r2SCAN meta-GGA predicts that Lu2Ti2O7 (space group C2/m) (+3% uniaxial strain along [001], other dimensions held) has a ΔE vs. the undeformed cell of 7.789 meV atom⁻¹ and a uniaxial tensile stress (negative in compression) of 5.819 GPa.

r2SCAN meta-GGA gives MgCuAl (space group Cmcm) a density of states within about 0.2 eV of the Fermi energy of 0.264 states/eV per atom, an isotropically averaged Drude plasma energy of 6.389 eV and a ρ_0λ averaged over transport directions of 12.26 10⁻¹⁶ Ω m².

rVV10 gives trigonal Ge5SnS5Te (space group P3m1, #156) a lowest zone-center optical phonon frequency (negative if imaginary) of 21.68 1/cm.

DFT (PBEsol) gives monoclinic Sc2Pd2Zn (space group C2/m, #12) an atomic volume of 17.6 Å³ per atom.

r2SCAN meta-GGA predicts that orthorhombic La3AsS2 (space group Immm, #71) (remark: without LO-TO splitting) has a highest optical phonon frequency at Γ of 237 1/cm.

HSE06 hybrid DFT predicts that monoclinic Mg2Cd2Hg2TeS5 (space group C2, #5) (+3% uniaxial strain along [010]) has a lowest zone-center optical phonon frequency (negative if imaginary) of 23.73 1/cm.

PBEsol+SOC gives tetragonal Ba2SrRuO6 (space group I4/m, #87) (-1.5% biaxial strain in the (001) plane) (remark: not the ground state) a density of states within about 0.2 eV of the Fermi energy of 0.498 states/eV per atom, a largest atomic spin magnetic moment of 1.214 μ_B and a maximum absolute site-resolved orbital moment m_orb of 0.052 μ_B.

HISS gives InGa3SbAs3 (space group Pm) a calculated band gap E_g of 0.98 eV.

r2SCAN meta-GGA gives monoclinic Sr2Sb2O2S3 (space group C2/m, #12) (+2.4% biaxial strain in the (001) plane, other dimensions held) a mean NN distance of 2.343 Å, a shortest S nearest-neighbour distance of 2.733 Å and a longest S–neighbour distance in the first coordination sphere of 3.389 Å.

DFT (PBEsol) gives Au3Cu5 (space group Cmmm) (at 12 GPa) a lowest zone-center optical phonon frequency (negative if imaginary) of 70.37 1/cm.

r2SCAN meta-GGA gives MgCd3S3Se (space group P3m1) (+2.4% biaxial strain in the (0001) plane, other dimensions held) a calculated smallest valence-to-conduction band gap at the same k-point of 1.506 eV.

PET-OMat-S (machine-learned potential) gives orthorhombic Y2IrSi (space group Amm2, #38) a formation energy per atom of -0.88 eV per atom.